{"compound": "Ag(AsF6)F", "space_group": "P21/m", "method": "r2SCAN", "maximum magnetic moment on an individual atom [μB]": 0.47, "magnetization [T]": 0.00, "energetic preference for ferromagnetism over the lowest-lying alternative ordering [meV per magnetic atom]": -76}